Computed values

Formula; Space group; Case; Method; Remark; Result
Hf4SiP(1 0 1) surface; P4/mcc; d_slab = 10.1 Å; DFT-HSE06; -; computed band gap Eg 0.00 eV
Mg2Rh3Ge2; R-3m; neutral Mg-on-Ge antisite, 28-atom supercell, elemental reference states; DFT-r2SCAN; -; E_form 0.61 eV
ordered Cd0.5Zn0.5I2; P-4m2; Te substituting for I (next to 2 Cd), substituted fraction x = 1/16; r2SCAN+D3(BJ); -; "a 4.249 Å; length of lattice vector c 12.75 Å; doped-site bond distance d_avg, averaged over the 2 nearest neighbours 2.766 Å; ΔV_atom/V_atom -0.395 %"
Cd3Se2Te; I-4m2; neutral Te-on-Se antisite, 30 atoms/cell; DFT-HSE06; -; "computed widest gap in the density of states around EF 1.366 eV; computed gap between the highest occupied and lowest unoccupied levels 1.366 eV"
fluorite-type PtSn2(1 1 0) surface; Fm-3m; d_slab = 11.4 Å; vdW-DF3-opt1; -; computed band gap Eg 0.00 eV
TiNbFe4; F-43m; -; DFT-r2SCAN; doubtful; "density of states N(E) averaged over approximately EF ± 0.4 eV 0.925 states/eV per atom; DOS spin polarization near EF 2.93 %; highest spin moment of any atom 2.468 Bohr magnetons"
LiTaCoAl; F-43m; -; DFT-PBEsol; without LO-TO splitting; highest optical phonon frequency at Γ 510 cm⁻¹
ordered WSe0.5Te1.5; Pmc21; two-dimensional crystal, 2 layers thick; DFT (LDA); doubtful; ionization energy 4.57 eV